Ta6Mo [I4/mmm]
functional: TM
mean density of states in a window of roughly ±0.4 eV centred on EF: 1.182 states/eV per atom

pyrochlore yttrium iridate, nitrogen-for-oxygen substitution (N_O) (next to 2 Ir), 1 in 28
functional: DFT-r2SCAN
mean density of states in a window of roughly ±0.4 eV centred on EF: 0.371 states/eV per atom

monoclinic AlCa3Cu2Ni6 [C2/m], neutral calcium vacancy (V_Ca) (16-fold site), 36-atom cell
functional: DFT-HSE06
mean density of states in a window of roughly ±0.4 eV centred on EF: 0.357 states/eV per atom

orthorhombic NiPt2Ta [F222]
functional: r2SCAN+rVV10
mean density of states in a window of roughly ±0.4 eV centred on EF: 0.437 states/eV per atom

monoclinic PdSb4Si2Ti8 [C2]
functional: HSE12s
mean density of states in a window of roughly ±0.4 eV centred on EF: 0.628 states/eV per atom

CGaV2 MAX phase
functional: DFT-r2SCAN
mean density of states in a window of roughly ±0.4 eV centred on EF: 0.562 states/eV per atom

trigonal PPt2Te3 [P-3m1]
functional: r2SCAN-L
mean density of states in a window of roughly ±0.4 eV centred on EF: 0.344 states/eV per atom

orthorhombic molybdenum disilicide [Pnma], arsenic-for-silicon substitution (As_Si) (10-fold site), 1 in 16
functional: r2SCAN+D3(BJ)-ATM+SOC
mean density of states in a window of roughly ±0.4 eV centred on EF: 0.117 states/eV per atom